Calculated properties

When As3 Pd5 (I-43m, cubic) is calculated with r2SCAN+rVV10, the computed band gap is 0.00 eV. In the lab, As3 Pd5 (phase not stated) shows a band gap of 0 eV (a metal, no gap).
When Ag2CdSnTe2Se2 (Fmm2) is calculated with HSEsol, the computed band gap is 0.38 eV.
When Bi1 Fe1 (C2/m, monoclinic) is calculated with r2SCAN+rVV10, the computed band gap is 0.00 eV.
We ran DFT (r2SCAN) on BaMn2N2 (Immm) and found that its computed band gap is 0.00 eV.